compound, system, method, remark, O-Hf bond length (min) [Å], d_max(O–Hf) [Å], distance from surface O to the bonded Al atom of the adsorbate [Å]
clean monoclinic HfO2(001) surface, "surface O atom (bonded to 2 Hf, and to Al of the adsorbate; 0.1 Å above the adsorbate-free surface's top heavy atom) beside reacted AlCl3 (split into AlCl2 (on Hf and O) and Cl (on Hf)), coverage 0.95 per nm²", r2SCAN+rVV10, "the surface is metastable, as it has a lower form; other products may be lower", 2.09, 2.10, 1.79